Calculated properties

1. triclinic Au2P2SeS3 (P1, triclinic): HSE06+D3(BJ) energy of formation -0.09 eV/atom
2. rhombohedral La2PdTe (R-3m, rhombohedral): DFT (PBEsol) lowest optical phonon at the zone centre (negative if imaginary) 69.34 cm⁻¹
3. hexagonal KBC (P-6m2, hexagonal): r2SCAN meta-GGA volume 11.5 Å³/atom
4. tetragonal Sc3Zn2Ga (P4/mmm, tetragonal): vdW-DF2 (remark: doubtful: it includes the strain energy of another functional's geometry) energy of formation -0.41 eV/atom
5. Ga4TeS3H4 (P1): PET-OMat-S+D3(BJ) (machine-learned potential) energy of formation -0.39 eV/atom
6. cubic Rb2AuBr (Fm-3m, cubic): vdW-DF3-opt2 hole mass (harmonic mean over directions) 0.941 m_e, shear modulus (Hill average) 10.65 GPa, Young's modulus (Hill average) 26.41 GPa, elastic constant C11 33.33 GPa, elastic constant C12 8.78 GPa
7. Rb2Li2CaZnSe4 (C222), +2.25% shear strain between [010] and [001]: r2SCAN meta-GGA energy relative to the unstrained cell 0.261 meV/atom, shear stress 0.134 GPa
8. rhombohedral BaMgCu2 (R3m, rhombohedral): SOGGA (remark: doubtful: it includes the strain energy of another functional's geometry) energy of formation 0.06 eV/atom